formula & system & theory & remark & change in defect formation energy at -1.5% volumetric strain under hydrostatic deformation, charge state 0 [meV] & change in defect formation energy at +1.5% volumetric strain under hydrostatic deformation, charge state 0 [meV] & ΔE$_{form}$ (-2% biaxial strain, (001) plane, q = 0) [meV] & ΔE$_{form}$ (+2% biaxial strain, (001) plane, q = 0) [meV] & formation energy relative to the unstrained crystal at -1% strain under [100] uniaxial stress, defect charge 0 [meV] & formation energy relative to the unstrained crystal at +1% strain under [100] uniaxial stress, defect charge 0 [meV] \\
\hline
baddeleyite-type HfO$_{2}$ & Ir atom occupying a Hf lattice site, lowest-energy configuration for each charge state & HSE06 hybrid DFT & the supercell may bias an open shell's anisotropy; not checked against measurements & -27 & 33 & -224 & 156 & 2 & 1 \\